Computed values

Calculations on the reaction O-H* + MoCl5 → O-MoCl4* + HCl on amorphous Si2N2O surface terminated with 1.7 NH2, 3.4 OH and 3.4 NH groups per nm² (at a gas pressure of 10 Pa, in a 1.18 nm² simulation cell) with transition-state theory on rev-vdW-DF2//r2SCAN+rVV10 (remark: this method missed its lab check on sticking probabilities; includes a surface proton's move; its edge-sharing tetrahedra may be unusually reactive; one patch of a glass that a learned potential made; the products lie above the transition state; the saddle may be that of another motion; the slab has a lower form) yield a log10 of the net rate per site in s⁻¹ at 150 °C, for this reaction in the absence of competing ones of 1.6, a log10 of the net rate per site in s⁻¹ at 250 °C, for this reaction in the absence of competing ones of 3.8, a log10 of the net rate per site in s⁻¹ at 350 °C, for this reaction in the absence of competing ones of 4.1 and a log10 of the net rate per site in s⁻¹ at 450 °C, for this reaction in the absence of competing ones of 3.9.